{"compound": "GeSi5", "space_group": "P3m1", "system": "+2.4% [11-20] uniaxial strain", "method": "DFT-r2SCAN", "average volume per atom [Å3/atom]": 21}
{"compound": "InBiSe2", "space_group": "R3m", "method": "DFT (LDA)", "average volume per atom [Å3/atom]": 27}
{"compound": "Fe3CoPt4", "space_group": "C2/m", "method": "EAM (force field)", "average volume per atom [Å3/atom]": 13}
{"compound": "Zr2TiMg3", "space_group": "P4/mmm", "method": "DFT-r2SCAN", "average volume per atom [Å3/atom]": 21}